Simulation summary

Q: What does transition-state theory on rev-vdW-DF2//r2SCAN+rVV10 give for the reaction CH3* + H* → CH4(g) (recombinative desorption) at two neighbouring top atoms (Ga-CH3 and Ga-H) on otherwise H-covered GaN(0001), with one In atom in the nearest like top site that isn't bonded to the site (H on three top atoms in four, 1.05 nm² cell) (remark: r2SCAN+rVV10 missed its lab check on barriers)?
A: The log10 of the rate constant of crossing the barrier in s⁻¹ (700 °C) is 1.1, the log10 of the rate constant of crossing the barrier in s⁻¹ (900 °C) is 3.1 and the log10 of the rate constant of crossing the barrier in s⁻¹ (1100 °C) is 4.6.

Q: What does r2SCAN-D4//rev-vdW-DF2 give for solid Ga(BH4)(Me)2 (molecular crystal, P212121, Z = 4 (primitive cell)) (remark: the same calculation in rev-vdW-DF2 missed its lab check on differences between like compounds; melting and decomposition are ignored; this method overstates metal-organics' vapor pressures, on average over tenfold)?
A: The log10 of the vapor pressure in Pa (-75 °C) is -0.3, the log10 of the vapor pressure in Pa (-25 °C) is 2.8, the log10 of the vapor pressure in Pa (25 °C) is 4.8 and the sublimation temperature at a vapor pressure of 1 Torr is 236 K.

Q: What does r2SCAN with semicore states give for an O atom (bonded to 3 In at 2.09 to 2.15 Å) in amorphous In2O3 (defect-free, quenched sample 3) (remark: such values missed their lab check; a learned potential made the glass)?
A: The quadrupole coupling C_Q of ¹⁷O is 4.89 MHz.

Q: What does r2SCAN on an unrelaxed geometry taken from a crystal give for gaseous Co(tmeda)(hfac)2 (from the crystal with space group P21/c, 4 formula units per primitive cell)?
A: The energy of the S = 1/2 state relative to the S = 3/2 state is 52 kJ/mol and the energy of the S = 5/2 state relative to the S = 3/2 state is 223 kJ/mol.